Task: estimate the HSE result for V2ZrCaO8 (I-4m2).
Answer: largest eigenvalue of the κ_l tensor at 300 K (HSE06 + BTE) 6.46 W/m-K and increase in lattice thermal conductivity on isotopic purification at 300 K (HSE06) 0.32 %

Q: What does r²SCAN+U give for NiHo2BaO5 (Immm)?
A: The enthalpy of formation is -3.17 eV per atom.

Q: What does r²SCAN give for Y4P3 (R-3m)?
A: The line resistivity at 8 nm linewidth and 300 K (square cross-section, r2SCAN with any spin-orbit coupling correction) is 51.0 μΩ-cm, the electron Drude lifetime τ_D at T = 300 K from r2SCAN, with spin–orbit correction if any is 26.6 fs, the phonon-limited resistivity at 77 K from the Ziman formula (r2SCAN, including any spin-orbit correction) is 4.43 μΩ-cm, the Drude plasma frequency calculated with r2SCAN is 2.45 eV, the temperature coefficient of the phonon-limited resistivity at 300 K (r2SCAN, with any spin-orbit correction) is 0.372 % per K and the r2SCAN electrical resistivity anisotropy ratio (max/min, including any SOC correction) is 6.59.

Q: What does r²SCAN give for BiLa3O6 (I213)?
A: The crystallographic density D_x is 6.59 g/cm³, the formation energy with respect to competing phases is 48 meV/atom and the cohesive energy per atom is 6.17 eV per atom.